{"compound": "LiCa3OsO6", "space_group": "R-3c", "method": "DFT (r2SCAN)", "rms thermal displacement of O atoms parallel to c at 298 K [Å]": 0.090, "√⟨u_⊥c²⟩ of O at 298 K [Å]": 0.093}
{"compound": "GaSnO(BO3)", "space_group": "Pnma", "method": "DFT (r2SCAN)", "B rms displacement from equilibrium along a, ⟨u_a²⟩^(1/2), at 298 K [Å]": 0.078, "√⟨u_b²⟩ of B at 298 K [Å]": 0.065, "rms thermal displacement of B atoms parallel to c at 298 K [Å]": 0.078, "O rms displacement from equilibrium along a, ⟨u_a²⟩^(1/2), at 298 K [Å]": 0.091, "√⟨u_b²⟩ of O at 298 K [Å]": 0.067, "rms thermal displacement of O atoms parallel to c at 298 K [Å]": 0.085}
{"compound": "ordered MoSe0.5S1.5", "space_group": "P3m1, trigonal", "method": "r2SCAN+rVV10", "rms thermal displacement of Mo atoms parallel to c at 298 K [Å]": 0.076, "√⟨u_⊥c²⟩ of Mo at 298 K [Å]": 0.058, "rms thermal displacement of Se atoms parallel to c at 298 K [Å]": 0.080, "√⟨u_⊥c²⟩ of Se at 298 K [Å]": 0.070, "rms thermal displacement of S atoms parallel to c at 298 K [Å]": 0.080, "√⟨u_⊥c²⟩ of S at 298 K [Å]": 0.073}
{"compound": "Ca2Pt2Ga", "space_group": "C2/c", "method": "DFT (r2SCAN)", "Ca rms displacement from equilibrium along a, ⟨u_a²⟩^(1/2), at 298 K [Å]": 0.097, "√⟨u_b²⟩ of Ca at 298 K [Å]": 0.094, "rms thermal displacement of Ca atoms parallel to c at 298 K [Å]": 0.101, "Pt rms displacement from equilibrium along a, ⟨u_a²⟩^(1/2), at 298 K [Å]": 0.082, "√⟨u_b²⟩ of Pt at 298 K [Å]": 0.087, "rms thermal displacement of Pt atoms parallel to c at 298 K [Å]": 0.084}
{"compound": "CuHg2GaTe4", "space_group": "I-42m", "method": "r2SCAN+rVV10", "rms thermal displacement of Te atoms parallel to c at 298 K [Å]": 0.122, "√⟨u_⊥c²⟩ of Te at 298 K [Å]": 0.124}
{"compound": "Ag2MnSnTe4", "space_group": "I-42m", "method": "r2SCAN+rVV10", "rms thermal displacement of Te atoms parallel to c at 298 K [Å]": 0.137, "√⟨u_⊥c²⟩ of Te at 298 K [Å]": 0.148}
{"compound": "LiSi2N3", "space_group": "Cmc21, orthorhombic", "method": "DFT (r2SCAN)", "N rms displacement from equilibrium along a, ⟨u_a²⟩^(1/2), at 298 K [Å]": 0.062, "√⟨u_b²⟩ of N at 298 K [Å]": 0.061, "rms thermal displacement of N atoms parallel to c at 298 K [Å]": 0.062}
{"compound": "LiI", "space_group": "P63mc", "method": "r2SCAN+rVV10", "rms thermal displacement of Li atoms parallel to c at 298 K [Å]": 0.218, "√⟨u_⊥c²⟩ of Li at 298 K [Å]": 0.213, "rms thermal displacement of I atoms parallel to c at 298 K [Å]": 0.191, "√⟨u_⊥c²⟩ of I at 298 K [Å]": 0.191}
{"compound": "Mo2C", "space_group": "P-3m1, trigonal", "method": "DFT (r2SCAN)", "rms thermal displacement of Mo atoms parallel to c at 298 K [Å]": 0.051, "√⟨u_⊥c²⟩ of Mo at 298 K [Å]": 0.053, "rms thermal displacement of C atoms parallel to c at 298 K [Å]": 0.067, "√⟨u_⊥c²⟩ of C at 298 K [Å]": 0.059}
{"compound": "CrPdAgO4", "space_group": "Imma, orthorhombic", "method": "r2SCAN+U", "Cr rms displacement from equilibrium along a, ⟨u_a²⟩^(1/2), at 298 K [Å]": 0.067, "√⟨u_b²⟩ of Cr at 298 K [Å]": 0.068, "rms thermal displacement of Cr atoms parallel to c at 298 K [Å]": 0.068, "O rms displacement from equilibrium along a, ⟨u_a²⟩^(1/2), at 298 K [Å]": 0.079, "√⟨u_b²⟩ of O at 298 K [Å]": 0.077, "rms thermal displacement of O atoms parallel to c at 298 K [Å]": 0.078}
{"compound": "Sm3NaGeS7", "space_group": "P63, hexagonal", "method": "DFT (r2SCAN)", "rms thermal displacement of S atoms parallel to c at 298 K [Å]": 0.090, "√⟨u_⊥c²⟩ of S at 298 K [Å]": 0.088}
{"compound": "Y2TeO6", "space_group": "P212121, orthorhombic", "method": "DFT (r2SCAN)", "O rms displacement from equilibrium along a, ⟨u_a²⟩^(1/2), at 298 K [Å]": 0.083, "√⟨u_b²⟩ of O at 298 K [Å]": 0.083, "rms thermal displacement of O atoms parallel to c at 298 K [Å]": 0.079}
{"compound": "SrCaFeP2O8", "space_group": "P-1, triclinic", "method": "r2SCAN+U", "O rms displacement from equilibrium along a, ⟨u_a²⟩^(1/2), at 298 K [Å]": 0.103, "√⟨u_b²⟩ of O at 298 K [Å]": 0.099, "rms thermal displacement of O atoms parallel to c at 298 K [Å]": 0.098}
{"compound": "OsMgSr2O6", "space_group": "I4/m, tetragonal", "method": "DFT (r2SCAN)", "rms thermal displacement of O atoms parallel to c at 298 K [Å]": 0.101, "√⟨u_⊥c²⟩ of O at 298 K [Å]": 0.096}
{"compound": "SnBaTeO6", "space_group": "P-31c, trigonal", "method": "DFT (r2SCAN)", "rms thermal displacement of Ba atoms parallel to c at 298 K [Å]": 0.079, "√⟨u_⊥c²⟩ of Ba at 298 K [Å]": 0.103, "rms thermal displacement of Sn atoms parallel to c at 298 K [Å]": 0.089, "√⟨u_⊥c²⟩ of Sn at 298 K [Å]": 0.067, "rms thermal displacement of Te atoms parallel to c at 298 K [Å]": 0.081, "√⟨u_⊥c²⟩ of Te at 298 K [Å]": 0.065}
{"compound": "BaGd2PtO5", "space_group": "P4/mbm", "method": "DFT (r2SCAN)", "rms thermal displacement of Ba atoms parallel to c at 298 K [Å]": 0.096, "√⟨u_⊥c²⟩ of Ba at 298 K [Å]": 0.083, "rms thermal displacement of Gd atoms parallel to c at 298 K [Å]": 0.069, "√⟨u_⊥c²⟩ of Gd at 298 K [Å]": 0.066, "rms thermal displacement of Pt atoms parallel to c at 298 K [Å]": 0.051, "√⟨u_⊥c²⟩ of Pt at 298 K [Å]": 0.062}
{"compound": "PdCaF6", "space_group": "R-3, rhombohedral", "method": "DFT (r2SCAN)", "rms thermal displacement of Ca atoms parallel to c at 298 K [Å]": 0.117, "√⟨u_⊥c²⟩ of Ca at 298 K [Å]": 0.135, "rms thermal displacement of Pd atoms parallel to c at 298 K [Å]": 0.100, "√⟨u_⊥c²⟩ of Pd at 298 K [Å]": 0.115, "rms thermal displacement of F atoms parallel to c at 298 K [Å]": 0.157, "√⟨u_⊥c²⟩ of F at 298 K [Å]": 0.156}
{"compound": "Mn2CuCaBa2F14", "space_group": "C2/c, monoclinic", "method": "r2SCAN+U", "Ba rms displacement from equilibrium along a, ⟨u_a²⟩^(1/2), at 298 K [Å]": 0.095, "√⟨u_b²⟩ of Ba at 298 K [Å]": 0.103, "rms thermal displacement of Ba atoms parallel to c at 298 K [Å]": 0.100, "Ca rms displacement from equilibrium along a, ⟨u_a²⟩^(1/2), at 298 K [Å]": 0.098, "√⟨u_b²⟩ of Ca at 298 K [Å]": 0.086, "rms thermal displacement of Ca atoms parallel to c at 298 K [Å]": 0.086}
{"compound": "AlBS3", "space_group": "Cmc21", "method": "r2SCAN+rVV10", "S rms displacement from equilibrium along a, ⟨u_a²⟩^(1/2), at 298 K [Å]": 0.077, "√⟨u_b²⟩ of S at 298 K [Å]": 0.092, "rms thermal displacement of S atoms parallel to c at 298 K [Å]": 0.077}
{"compound": "SnHgAg2S4", "space_group": "I-42m, tetragonal", "method": "r2SCAN+rVV10", "rms thermal displacement of S atoms parallel to c at 298 K [Å]": 0.151, "√⟨u_⊥c²⟩ of S at 298 K [Å]": 0.159}
{"compound": "V2Al2O7", "space_group": "C2/c, monoclinic", "method": "r2SCAN+U", "Al rms displacement from equilibrium along a, ⟨u_a²⟩^(1/2), at 298 K [Å]": 0.075, "√⟨u_b²⟩ of Al at 298 K [Å]": 0.072, "rms thermal displacement of Al atoms parallel to c at 298 K [Å]": 0.074, "V rms displacement from equilibrium along a, ⟨u_a²⟩^(1/2), at 298 K [Å]": 0.088, "√⟨u_b²⟩ of V at 298 K [Å]": 0.075, "rms thermal displacement of V atoms parallel to c at 298 K [Å]": 0.083}
{"compound": "Fe4NiMgO8", "space_group": "C2/m, monoclinic", "method": "r2SCAN+U", "Mg rms displacement from equilibrium along a, ⟨u_a²⟩^(1/2), at 298 K [Å]": 0.074, "√⟨u_b²⟩ of Mg at 298 K [Å]": 0.071, "rms thermal displacement of Mg atoms parallel to c at 298 K [Å]": 0.068, "Ni rms displacement from equilibrium along a, ⟨u_a²⟩^(1/2), at 298 K [Å]": 0.060, "√⟨u_b²⟩ of Ni at 298 K [Å]": 0.065, "rms thermal displacement of Ni atoms parallel to c at 298 K [Å]": 0.062}
{"compound": "Na4GeO4", "space_group": "P-1, triclinic", "method": "DFT (r2SCAN)", "Na rms displacement from equilibrium along a, ⟨u_a²⟩^(1/2), at 298 K [Å]": 0.111, "√⟨u_b²⟩ of Na at 298 K [Å]": 0.110, "rms thermal displacement of Na atoms parallel to c at 298 K [Å]": 0.113, "Ge rms displacement from equilibrium along a, ⟨u_a²⟩^(1/2), at 298 K [Å]": 0.076, "√⟨u_b²⟩ of Ge at 298 K [Å]": 0.074, "rms thermal displacement of Ge atoms parallel to c at 298 K [Å]": 0.080}
{"compound": "V4CaNa2O12", "space_group": "P4/nbm, tetragonal", "method": "DFT (r2SCAN)", "rms thermal displacement of O atoms parallel to c at 298 K [Å]": 0.110, "√⟨u_⊥c²⟩ of O at 298 K [Å]": 0.110}